B3LYP-D4/C-PCM with no outer waters run on aqueous [NbO2(OH)3]²⁻, distorted trigonal bipyramidal, singlet finished: bond length from Nb to oxo = 1.803 Å, shortest bond length from Nb to hydroxide = 2.055 Å, longest bond length from Nb to hydroxide = 2.088 Å
B3LYP-D4/C-PCM with no outer waters run on aqueous [NbO(OH)(H2O)4]²⁺, distorted octahedral, singlet finished: bond length from Nb to oxo = 1.708 Å, bond length from Nb to hydroxide = 1.884 Å, shortest bond length from Nb to water = 2.121 Å, longest bond length from Nb to water = 2.314 Å